Calculated properties

tetragonal (P42/nmc) phase of ZrO2 doped with Nd on 6.25% of cation sites, with 1.56% of the O sites vacant for charge compensation, in-plane lattice fixed to the polar phase's (111) plane at 0% biaxial strain, most stable orientation of this phase, one Zr30Nd2O63 special quasirandom structure; HSE06 on r2SCAN+rVV10 geometries (remark: not checked against measurements; the tetragonal cell is distorted, and is tetragonal only on average; 4f levels left out); computed band gap (counting any defect levels): 5.53 eV
Σ7 (321)[-111] symmetric tilt grain boundary in fluorite NiSi2; LAK + Landauer transport (remark: the same calculation in r2SCAN missed its lab check on pure metals' clean boundaries); RA: 4.43 fΩ m²; mean electron reflection probability: 70.2 %; Landauer conductance divided by cross-sectional area: 0.1586 ×10¹⁵ S/m²
t-phase (P42/nmc) ZrO2 with Ca dopants on 3.12% of cation sites and both compensating (1.56%) and uncompensated (3.12%) vacancies on the O sublattice, no applied stress, one SQS realization with cell contents Zr31CaO61; DFT (PBEsol) (remark: not checked against measurements); average high-frequency dielectric constant ε_∞: 6.10
amorphous InGaZnO4, Zn atom (bonded to 4 O; 2.81 Å from the defect) at an O vacancy holding two H (charge +2; as one H on metal and a hydroxyl; the missing O was bonded to 3 In and 1 Zn; nearest metals In at 2.0 Å, In at 2.3 Å, In at 2.4 Å, Zn at 2.4 Å and Zn at 3.0 Å); HSE06 on r2SCAN geometries (remark: such values missed their lab check; a learned potential made the glass); ⁶⁷Zn C_Q: 28.9 MHz
(2×1)-reconstructed Si(100) surface with each dimer atom capped by a single H, band of the Si-Si stretch of Si bonded to three C and Si (mixed with the motion of the slab's own bonds; one mode per cell) at the reacting site after the step Si-H* + SiMe3Cl → Si-SiMe3* + HCl, cell area 1.2 nm²; rev-vdW-DF2 (remark: the product may have lower forms; less sure, as it couples to atoms that were held); harmonic frequency: 428 cm-1
Cu(111) (clean surface), HfCl4 adsorbed on a full inhibitor layer of 1-octanethiol (bound by OctSH → C8H17S* + ½ H2; 6.1 per nm²), less one molecule per cell,, 1.48 nm² supercell, gas pressure 10 Pa; transition-state theory on optB88-vdW//r2SCAN+rVV10 (remark: not checked against measurements; with estimated vibrations); log10(θ) at adsorption-desorption equilibrium for the intact molecule, 250 °C, reactions ignored: -6.1
HF-assisted hydrolysis of the Si–H bond of the silicon cluster model SiH(SiH3)2-H in aqueous solution, with 3 extra explicit water molecules and 1 M etchant, via an associative route; DLPNO-CCSD(T)/CBS//B3LYP-D4 plus ωB97M-V/SMD solvation (remark: this method missed its lab check); overall free-energy barrier ΔG‡ (25 °C, largest climb from the reactants or any earlier minimum): 149.9 kJ/mol; log10(k_Eyring/s⁻¹) per bond at 25 °C with 1 mol/L etchant: -13.5
Mo3Si in Pm-3n, F trapped at a vacancy of Mo, F next to 3 Mo and 3 Si, including the vacancy's formation, F taken from HF with release of H2, removed Mo referred to the pure element; r2SCAN+rVV10 on rescaled r2SCAN geometries (remark: not checked against measurements); dissolution energy neglecting zero-point vibrations: 3.69 eV; solution energy with zero-point vibrational energy (ZPVE) evaluated at the r2SCAN level: 3.63 eV
gaseous SeCl, name: selenium monochloride; PBE0-D3(BJ)//ωB97X-D3(BJ) (remark: not checked against measurements); IP_vert: 9.37 eV; adiabatic ionisation energy: 9.28 eV; vertical EA: 2.22 eV; VDE of the anion: 2.44 eV
amorphous Si3N4 surface with 4.3 NH2 nm⁻² and 4.3 NH nm⁻², reaction N-H* + Ru(tmm)(CO)3 → N-Ru(CO)3(tmm·H)* (Ru(tmm)(CO)3 = tricarbonyl(trimethylenemethane)ruthenium) at a full inhibitor layer of benzenethiol (bound by PhSH + NH2* → C6H5S* + NH3; 3.4 per nm²), 1.16 nm² supercell, gas pressure 10 Pa; transition-state theory on rev-vdW-DF2//r2SCAN+rVV10 (remark: not checked against measurements; from a constrained structure, not a true saddle; its edge-sharing tetrahedra may be unusually reactive; one patch of a glass that a learned potential made; the final products' energy is unknown; the slab has a lower form; with estimated vibrations); log10 of the net turnover frequency in s⁻¹ at 150 °C, neglecting competing reactions: -43.2; log10 of the net turnover frequency in s⁻¹ at 250 °C, neglecting competing reactions: -35.0; log10 of the net turnover frequency in s⁻¹ at 350 °C, neglecting competing reactions: -29.5
splitting of chemisorbed TiF4 into adsorbed TiF3 and a fluorine adatom on Si-terminated C54-type TiSi2(111); RPBE//rev-vdW-DF2 (remark: this method puts whole depositions too far uphill); Δ_rE for separately adsorbed species: 0.09 eV
Mn at the Σ3 (112)[1-10] symmetric tilt grain boundary (coherent twin) in bcc Mo, on Mo sites, solute coverage 1.37 atoms/nm²; r2SCAN + Landauer transport (remark: this method missed its lab check on pure metals' clean boundaries; the functionals differ widely on the added resistance; what a magnetic solute adds depends strongly on the functional; the functionals differ on the solute's moment; may not be converged); spin-up specific resistance: 1.43 fΩ m²; spin-down resistance-area product: 1.42 fΩ m²
gas-phase dissociation ZnMe(CH2SiMe3) → Zn(CH2SiMe3) + CH3; PBE0-D3(BJ)//ωB97X-D3(BJ) (remark: not checked against measurements); energy required to break the bond at T = 0 K: 3.04 eV
Ru(0001) (clean surface), reaction Hf(NEtMe)4 → Hf(NEtMe)3* + NEtMe* (Hf(NEtMe)4 = tetrakis(ethylmethylamido)hafnium) at a full inhibitor layer of acetylacetone (enol) (bound by Hacac → C5H7O2* + ½ H2; 2.5 per nm²), less one molecule per cell,, 1.57 nm² supercell; optB88-vdW//r2SCAN+rVV10 (remark: not checked against measurements; other bonds change too); ΔE_rxn (separated reactants → adsorbed products): -0.67 eV
SiOCH model surface of methylated a-SiO2 (2.8 Si-CH3/nm², 1.4 OH/nm²), reaction O-H* + PH3 → O-PH2* + H2, 1.45 nm² supercell, gas pressure 10 Pa; transition-state theory on rev-vdW-DF2//r2SCAN+rVV10 (remark: not checked against measurements; one patch of a glass that a learned potential made; the slab may have a lower form); log10 k_des (k_des in s⁻¹) for the gaseous product at 250 °C: 12.4
the gas-phase reaction BiH2(OSiMe3) → BiH + SiMe3(OH); ωB97M-V//PBE0-D3(BJ) (remark: not checked against measurements; the products need a change of spin); enthalpy of activation, ΔH‡, at T = 298 K for one step: 159.7 kJ/mol; ΔG‡ (298 K, 1 bar), one step: 160 kJ/mol; ΔG‡ (500 K, 1 bar), one step: 161 kJ/mol; ΔG‡ (700 K, 1 bar), one step: 161 kJ/mol
gaseous Ta(NH2)5⁻, doublet, anion of: pentaamidotantalum; ωB97X-D3(BJ); zero-point energy: 3.335 eV
an isolated pair of neutral Be and P atoms, lowest electronic state found, the interaction energy over the bare nuclei's repulsion; scalar-relativistic r2SCAN (remark: not checked against measurements); screening function at r = 1.3 Å: 0.00852; screening function at r = 1.4 Å: 0.00477; screening function at r = 1.5 Å: 0.00156; screening function at r = 1.6 Å: -0.000692; screening function at r = 1.8 Å: -0.00300
antipolar orthorhombic (Pbca) HfO2 with Gd on 12.5% of the cation sites, Ce on 6.25% of the cation sites and compensating vacancies on 3.12% of the O sites, stress-free, one quasi-random Hf26Gd4Ce2O62 cell; r2SCAN+rVV10 (remark: not checked against measurements); smallest of the three pseudocubic lattice parameters: 5.105 Å; middle pseudocubic lattice parameter: 5.128 Å; length of the longest pseudocubic cell edge: 5.231 Å
Al3Ni in Pnma, stoichiometric crystal; RPBE + transition-state theory with r2SCAN vibrations (remark: the same calculation in r2SCAN missed its lab check on diffusion in compounds; leaves out a mechanism that could be faster; a lower path may exist); local Arrhenius slope at 300 °C, as an activation energy, of the net-transport (not tracer) diffusivity of Ni in the a direction: 2.33 eV; log10 of the mass-transport (non-tracer) diffusion coefficient of Ni along the a axis in cm²/s at 100 °C: -31.9; log10 of the mass-transport (non-tracer) diffusion coefficient of Ni along the a axis in cm²/s at 300 °C: -20.9; log10 of the mass-transport (non-tracer) diffusion coefficient of Ni along the a axis in cm²/s at 400 °C: -17.9
amorphous HfO2 surface at a coverage of 6.7 OH per nm², intact adsorbed PhSH, surface coverage 0.84 nm⁻²; r2SCAN on r2SCAN+rVV10 geometries (remark: one small patch, and a learned potential made the glass); change in the vacuum energy level from the adsorbate-free to the adsorbate-covered surface: -0.18 eV
Ti in P6_3/mmc, No. 194, O_i, at 1 bar O2, assuming no compound formation; DFT (r2SCAN) (remark: this method missed its lab check on heats of solution; beyond the dilute limit, so only a formal value); log₁₀ c_eq (dissolved O atoms per host atom, T = 100 °C): 76.8; log₁₀ c_eq (dissolved O atoms per host atom, T = 400 °C): 40.4; log₁₀ c_eq (dissolved O atoms per host atom, T = 800 °C): 23.7
CH3NC(CH3)NC + O → CH2NC(CH3)NC + OH reaction with all species adsorbed on Ir(111); rev-vdW-DF2 (remark: this method missed its lab check); E_a relative to separately adsorbed reactants: 1.18 eV
CuAl2 in I4/mcm, No. 140, Ge_Cu, Δμ_i ≤ 0 and vacancy E_f ≥ 0 as the only bounds on the rich limits, no limits from other compounds; DFT (r2SCAN) (remark: not checked against measurements); E_sol(Ge), Cu-rich, μ_Ge = E_bulk(Ge): 1.29 eV; E_sol(Ge), Al-rich, μ_Ge = E_bulk(Ge): 0.81 eV